Compound; Symmetry; Case; Method; Remark; Result
2H-aluminum nitride; -; platinum at the aluminum position, charge +2, spin 1/2, about Cs symmetry, nucleus: N with 3 Al at 1.94 to 1.95 Å and 1 Pt at 1.97 Å, 1.97 Å from the atom with the most spin; HSE06; -; "isotropic ¹⁴N hfcc 1.06 MHz; ¹⁴N anisotropic hyperfine constant b (A∥ = a + 2b) 4.43 MHz; ¹⁴N nuclear quadrupole coupling constant 5.71 MHz; η 0.14; integrated spin magnetization in the atom's Voronoi volume 0.074 electrons; site-projected net spin of s character (PAW sphere) 0.001 electrons"
h-boron nitride; #194; pair made of carbon at the boron position and a boron-site vacancy, at the measured lattice, charge -1, spin 1/2, about Cs symmetry, nucleus: N with 2 B at 1.39 Å, with the most spin; r2SCAN on HSE06 geometries; in a test radical the isotropic part was over 25% off the all-electron value; "isotropic ¹⁴N hfcc 110 MHz; ¹⁴N anisotropic hyperfine constant b (A∥ = a + 2b) 22.7 MHz"
wurtzite GaN; P63mc; Sr on Ga's site, charge 0, spin 1/2, about Cs symmetry, nucleus: N with 3 Ga at 1.96 to 1.98 Å and 1 Sr at 2.32 Å, with the most spin; r2SCAN on HSE06 geometries; in a test radical the isotropic part was over 25% off the all-electron value; "isotropic ¹⁴N hfcc 49.2 MHz; ¹⁴N anisotropic hyperfine constant b (A∥ = a + 2b) 34.0 MHz"
m-zirconium oxide; -; pair made of carbon at the oxygen position and nitrogen at the oxygen position, charge 0, spin 1/2, on the O site with 4 Zr at a mean 2.21 Å and the O site with 3 Zr at a mean 2.09 Å, about C1 symmetry, nucleus: N with 1 C at 1.41 Å and 3 Zr at 2.11 to 2.56 Å, part of the defect and with the most spin; PBEsol on HSE06 geometries; this charge is never the stable one; "isotropic ¹⁴N hfcc 7.63 MHz; ¹⁴N anisotropic hyperfine constant b (A∥ = a + 2b) 15.2 MHz; ¹⁴N nuclear quadrupole coupling constant -2.50 MHz; integrated spin magnetization in the atom's Voronoi volume 0.316 electrons"